PET-OMat-S (machine-learned potential) predicts that SrLa2Cu in #99 has an average volume per atom of 33.1 A^3/atom.
LDA predicts that AlBiSe in #11 (ε_[010] = -2.4%, uniaxial) (remark: doubtful: the gap is so narrow that the bands may be crossed or inverted) has a calculated band gap of 0.07 eV.
GW (G0W0@r2SCAN) predicts that MgAl4As4Se in R3m has a calculated smallest valence-to-conduction band gap at the same k-point of 2.788 eV.
r2SCAN predicts that ordered In0.5Al0.5P0.5As0.5 in #160 ((0001) biaxial strain, ε = +1%) has a perpendicular strain ε_⊥ along the (0001) normal of -0.522 %.
HSE06 predicts that Ba2CuNiO4 in C2/m (-1% biaxial strain in the (001) plane) (remark: without LO-TO splitting) has an ω_max(Γ) of 587 cm⁻¹.
HISS+SOC gives MgTa3B8 in P6/mmm an average volume per atom of 9.1 A^3/atom.
As measured, Ag2S (α, P21/c) has a band gap of 0.9 eV (bulk, approximate value). GW (G0W0@r2SCAN) predicts that Ag2S in #63 has a calculated band gap of 1.90 eV.
r2SCAN predicts that SrZn2GeSi in #107 has a ΔH_f of -0.39 eV/atom.
PBEsol gives LiFeO3 in #148 a reciprocal of the direction-averaged inverse hole effective mass of 2.520 m_0, a Hill shear modulus of 44.63 GPa, a Hill Young's modulus E_H of 116.2 GPa, a largest local magnetic moment (spin contribution) of 2.052 Bohr magnetons and an isotropic Poisson ratio (VRH) of 0.302.
PBEsol gives Hf2ZrTaSi2 in #42 an electrical resistivity at 300 K of 27.0 μΩ-cm.
PBEsol predicts that CaB2GeO6 in #148 (remark: without LO-TO splitting) has an ω_max(Γ) of 1226 cm⁻¹.
r2SCAN predicts that CoGeN2 in #194 has a ΔH_f of 0.40 eV/atom.